Simulation summary

Q: What does r²SCAN+rVV10 give for Zr2AlN [P63/mmc]?
A: The heat of formation is -1.24 eV/atom.

Task: estimate the r2SCAN meta-GGA result for HgNa [No. 139].
Answer: heat of formation -0.26 eV/atom
Experimentally, HgNa (Cmcm) has a formation enthalpy of -11 kcal/mol.

Q: What does r2SCAN meta-GGA give for PrScO3 [Pnma]?
A: The heat of formation is -3.77 eV/atom.

Q: What does r²SCAN+rVV10 give for O6Sb2W [No. 14]?
A: The heat of formation is -1.86 eV/atom.

Task: estimate the r2SCAN meta-GGA result for K2O5Sr2Th [No. 12].
Answer: heat of formation -2.85 eV/atom

Task: estimate the r2SCAN meta-GGA result for FePd2H2 [I4/mmm].
Answer: heat of formation 0.01 eV/atom

Q: What does optB86b-vdW give for BrMoSe [No. 216]?
A: The heat of formation is -0.64 eV/atom.

Q: What does r2SCAN meta-GGA give for CsRbWO4 [P-3m1]?
A: The heat of formation is -2.33 eV/atom.

Task: estimate the r²SCAN+rVV10 result for Cs2NiVI6 [Fm-3m].
Answer: heat of formation -0.99 eV/atom

Task: estimate the r²SCAN+rVV10 result for AuCuI2 [No. 122].
Answer: heat of formation 0.00 eV/atom

Q: What does r²SCAN+rVV10 give for O2Tl5Y2 [No. 139]?
A: The heat of formation is -1.51 eV/atom.

Q: What does HSE06 hybrid DFT give for Na2Sn2O3 [R32]?
A: The heat of formation is -1.37 eV/atom.

Q: What does HSE06 hybrid DFT give for AlGaPd2Ta2 [No. 115]?
A: The heat of formation is -0.35 eV/atom.

Task: estimate the GGA-PBE result for Ag3Na2Pd [No. 166].
Answer: heat of formation -0.14 eV/atom

Q: What does r²SCAN+rVV10 give for CaNiSi [No. 62] (no spin)?
A: The heat of formation is -0.56 eV/atom.

Task: estimate the r²SCAN+rVV10 result for Br2Te2Zr [No. 12].
Answer: heat of formation -1.10 eV/atom